Rh3V2Nb (P4/mmm) by OFR2 (remark: doubtful: it includes the strain energy of another functional's geometry) -> ΔE_f -0.39 eV per atom
Zn2PtNiSr (Cmcm) by GGA-PBEsol -> ΔE_f -0.40 eV per atom
CuNb3N (Pm-3m) by r²SCAN -> ΔE_f -0.41 eV per atom
PtLa2O2 (I4/mmm) by MS2 (remark: doubtful: it includes the strain energy of another functional's geometry) -> ΔE_f -2.60 eV per atom
Nb2SrPb3O9 (P-3m1) by HSE -> ΔE_f -2.11 eV per atom
KCs3I4 (Cmmm) by r2SCAN+D4 -> ΔE_f -1.91 eV per atom
Co2MoNb2Ta (Fmm2) by GGA-PBEsol -> ΔE_f -0.18 eV per atom
BiKSSe (R3m) by GGA-PBEsol -> ΔE_f -0.81 eV per atom
InY2P (R-3m) by SevenNet-l3i5 (machine-learned potential) -> ΔE_f -1.02 eV per atom
tantalum tetraboride (P63/mmc) by LDA -> ΔE_f -0.25 eV per atom
Cd4BeSTe4 (Imm2) by HSE -> ΔE_f -0.55 eV per atom
Ga3B2NSb4 (R3m) by r²SCAN -> ΔE_f 0.26 eV per atom